Simulation summary

1. ordered CdS0.5Se0.5 in No. 166, neutral H interstitial, 28-atom cell, from the pure elements: r2SCAN meta-GGA formation energy E_f 0.87 eV
2. ordered Ge1.5Si1.5N4 in No. 146, neutral N vacancy (next to 1 Ge and 2 Si), 28-atom cell, from the pure elements: MACE-MPA-0 (machine-learned potential) formation energy E_f 3.20 eV
3. ordered CoAuIn1.5Al1.5 in No. 6: LAK (remark: doubtful: it includes the strain energy of another functional's geometry) E_f -0.06 eV atom⁻¹
4. ordered HfS0.5Se1.5 in No. 12: optB88-vdW (remark: doubtful) electron effective mass 0.43 m_e